{"compound": "Ba2NiOsO6", "space_group": "Fm-3m", "method": "r2SCAN", "calculated band gap [eV]": 0.00}
{"compound": "Pt₄TiS₄Se₆", "space_group": "#156", "method": "r2SCAN+D3(BJ)", "volume per atom [Å^3/atom]": 20.4}